First-principles data

compound	space group	functional	result
Ag3 Ga1 La2	Pmm2	DFT (r2SCAN)	interband contribution to ε2 at 0.5 eV 79; interband contribution to ε2 at 0.75 eV 54; interband contribution to ε2 at 1 eV 41; interband contribution to ε2 at 1.25 eV 25; interband contribution to ε2 at 1.5 eV 20; interband contribution to ε2 at 2 eV 15
CaRhZn	Imma	DFT (r2SCAN)	interband contribution to ε2 at 3 eV 10; interband contribution to ε2 at 5 eV 4.3
Ta2Rh5Pt	Pbam	DFT (r2SCAN)	interband contribution to ε2 at 0.5 eV 13; interband contribution to ε2 at 0.75 eV 22; interband contribution to ε2 at 1 eV 32; interband contribution to ε2 at 1.25 eV 33; interband contribution to ε2 at 1.5 eV 29; interband contribution to ε2 at 2 eV 39
Ga9 Ru5 Y2	I4/mmm	DFT (r2SCAN)	interband contribution to ε2 at 0.5 eV 10; interband contribution to ε2 at 0.75 eV 12; interband contribution to ε2 at 1 eV 17; interband contribution to ε2 at 1.25 eV 28; interband contribution to ε2 at 1.5 eV 24; interband contribution to ε2 at 2 eV 22